First-principles data

compound	symmetry	case	functional	density of states within about 0.4 eV of the Fermi level [states/eV per atom]
B2 AlIr	Pm-3m	Pb at the Al position, doped with 3.12% lead	hybrid DFT (HSE06)	0.271
PtTi3C2	P63/mmc	-	r²SCAN+D3(BJ)+SOC	0.507
InAu2Zr3	P4/mmm	W at the Zr position (next to 4 Au, 4 In and 4 Zr), 1 out of 12	DFT-PBEsol	0.852
Zn8Au3La3	P-1	-	r²SCAN+SOC	0.480